## (010) SnCdCu<sub>2</sub>SeS<sub>3</sub> surface (space group Cm, no. 8), CuS termination above CuS, from the bulk band edges
DFT-r2SCAN results
E<sub>vac</sub> − E<sub>CBM</sub>: 5.45 eV

## ZrSe0.333S2.667 (space group P21/m), random alloy
r2SCAN+rVV10 results
formation enthalpy: -1.41 eV per atom

## (001) TaTmO<sub>4</sub> surface (space group P2/c, no. 13), half a plane of O termination above half a plane of O and O
DFT-r2SCAN results
remark: 4f levels left out
height of occupied surface states above the valence-band maximum (VBM): 0.26 eV
mean of the two principal surface stresses (tension positive): 2.1 N/m

## (010) RhMnAs<sub>2</sub> surface (space group Pmc2<sub>1</sub>, no. 26), As termination above Rh
DFT-r2SCAN results
work function: 4.81 eV

## ZnC<sub>2</sub>O<sub>4</sub> (space group P2<sub>1</sub>/c, no. 14), excess electron self-trapped as a small polaron
DFT-r2SCAN results
polaron self-trapping energy: 1.29 eV
level depth from the CBM (E<sub>CBM</sub> − E): 2.71 eV
structural distortion energy ΔE<sub>dist</sub>: 1.42 eV

## Ag<sub>3</sub>BO<sub>3</sub> (space group R-3c, no. 167), oxygen vacancy defect (Vac<sub>O</sub>)
r2SCAN with HSE06 band edges results
remark: further charges may be stable
emission FWHM at 300 K for electron capture in charge state +2: 0.36 eV

## (110) AgCaO<sub>2</sub> surface (space group Cmme, no. 67), half a plane of CaAg termination above 2 O
DFT-r2SCAN results
displacement of surface silver atoms away from the middle of the slab: -0.58 Å
displacement of surface calcium atoms away from the middle of the slab: -0.34 Å

## CuNbF6 (space group Fm-3m), (111) surface, ending in half a plane of Cu over 3 F
DFT-r2SCAN results
γ<sub>surf</sub>: 0.17 J/m²